RhPt3Ge4 (Pm)
functional: r²SCAN
heat of formation: -0.53 eV atom⁻¹

tetragonal KAc$_2$AlO$_5$ (I4/mcm, no. 140)
functional: r²SCAN
heat of formation: -3.21 eV atom⁻¹

monoclinic Zr$_2$Ti$_4$Co$_3$C$_3$ (C2/c, no. 15)
functional: r²SCAN
heat of formation: -0.59 eV atom⁻¹

trigonal Au$_3$Bi$_5$Sb (P31m, no. 157)
functional: r2SCAN+rVV10
heat of formation: 0.01 eV atom⁻¹

SrCrCmZrO6 (R3m)
functional: r2SCAN+U
heat of formation: -3.26 eV atom⁻¹

tetragonal Ba$_2$PtBi$_5$ (I4mm, no. 107)
functional: r2SCAN+rVV10
heat of formation: -0.57 eV atom⁻¹

rhombohedral Na$_3$Li$_3$MgBr$_8$ (R$\bar{3}$m, no. 166)
functional: r2SCAN+rVV10
heat of formation: -1.75 eV atom⁻¹

MgRhAuZn (F-43m)
functional: r²SCAN
heat of formation: -0.46 eV atom⁻¹

orthorhombic PuO$_2$Cl$_2$ (Pnma, no. 62)
functional: r²SCAN
heat of formation: -2.22 eV atom⁻¹

orthorhombic Cu$_3$AuIn (Imma, no. 74)
functional: r²SCAN
heat of formation: -0.04 eV atom⁻¹

tetragonal Ba$_3$SnCl$_8$ (I4/mmm, no. 139)
functional: r2SCAN+rVV10
heat of formation: -2.54 eV atom⁻¹

cubic LiAgTe (F$\bar{4}$3m, no. 216)
functional: r²SCAN
heat of formation: -0.64 eV atom⁻¹

tetragonal CuAu$_4$ (I4/mmm, no. 139)
functional: r²SCAN
heat of formation: -0.03 eV atom⁻¹

tetragonal ScRh$_4$ZnGa$_2$ (P4/mmm, no. 123)
functional: r²SCAN
heat of formation: -0.87 eV atom⁻¹

tetragonal Ag$_2$ZrAl (P4mm, no. 99)
functional: r²SCAN
heat of formation: -0.17 eV atom⁻¹

orthorhombic NpTeCl (Pmmn, no. 59)
functional: r2SCAN+rVV10
heat of formation: -1.78 eV atom⁻¹

B4PoO8 (C2/c)
functional: r²SCAN
heat of formation: -2.23 eV atom⁻¹

Sc3NiPt2 (P-3m1)
functional: r²SCAN
heat of formation: -1.04 eV atom⁻¹

monoclinic Ag$_3$Au$_6$Ge (P2$_1$/m, no. 11)
functional: r²SCAN
heat of formation: 0.00 eV atom⁻¹

monoclinic Ca$_6$Si$_2$NH (P2$_1$/c, no. 14)
functional: r²SCAN
heat of formation: -0.73 eV atom⁻¹

tetragonal MnPd$_6$Zn (P4/mmm, no. 123)
functional: r²SCAN
heat of formation: -0.34 eV atom⁻¹

trigonal CeTb$_2$N$_3$ (P$\bar{3}$m1, no. 164)
functional: r²SCAN
heat of formation: -1.86 eV atom⁻¹

rhombohedral TlInAl$_2$Cl$_8$ (R$\bar{3}$, no. 148)
functional: r2SCAN+rVV10
heat of formation: -1.65 eV atom⁻¹

monoclinic K$_3$MgPu$_2$O$_9$ (Cm, no. 8)
functional: r2SCAN+U
heat of formation: -2.43 eV atom⁻¹

triclinic K$_2$AgCeCl$_8$ (P$\bar{1}$, no. 2)
functional: r2SCAN+rVV10
heat of formation: -1.85 eV atom⁻¹

orthorhombic BeFeF$_5$ (Pnma, no. 62)
functional: r2SCAN+U
heat of formation: -2.99 eV atom⁻¹

orthorhombic Ca$_4$PtCu$_3$ (Pmm2, no. 25)
functional: r²SCAN
heat of formation: -0.36 eV atom⁻¹

monoclinic Rb$_2$TlFeF$_6$ (P2$_1$/c, no. 14)
functional: r2SCAN+U
heat of formation: -2.70 eV atom⁻¹

orthorhombic ZrTi$_2$Sb (Cmcm, no. 63)
functional: r²SCAN
heat of formation: -0.58 eV atom⁻¹

YGaSi (P63/mmc)
functional: r²SCAN
heat of formation: -0.70 eV atom⁻¹

trigonal AcPtBr (P$\bar{3}$m1, no. 164)
functional: r2SCAN+rVV10
heat of formation: -1.65 eV atom⁻¹

tetragonal CsK$_2$TcO$_4$ (I$\bar{4}$2m, no. 121)
functional: r²SCAN
heat of formation: -1.74 eV atom⁻¹